DFT results

Within r2SCANh, FrCa₈Ga₉Ta₂Si₆TeO₄₂ (space group C2) is found to have a calculated band gap of 4.76 eV.
BiCu₁₆Hg₇InSi₇Te₃₂ (space group P4̄2m) was studied in HSEsol, where its calculated band gap equals 0.00 eV.
When CdSnO3 (R-3) is measured, the band gap is 3.07 eV (ilmenite). Within evGW0, ilmenite cadmium metastannate (space group R3̄) is found to have a calculated band gap of 3.26 eV.
Within r2SCAN+U, Cm₂MoO₆ (space group C2/c) is found to have a calculated band gap of 1.45 eV.
K₃LiMg₄Te₄Cl₄ (space group P4̄3m) was studied in HSE06 hybrid DFT, where its calculated band gap equals 3.96 eV.
Within HSE06 hybrid DFT, Bi₂Sn₂Se₅ (space group P2₁/m) is found to have a calculated band gap of 0.75 eV.
Ti₂V₂O₉ (space group C2/m) was studied in HSE06 hybrid DFT, where its calculated band gap equals 3.32 eV.
KSi2P3 (space group C2/c) was studied in HSE06 hybrid DFT, where its calculated band gap equals 1.67 eV.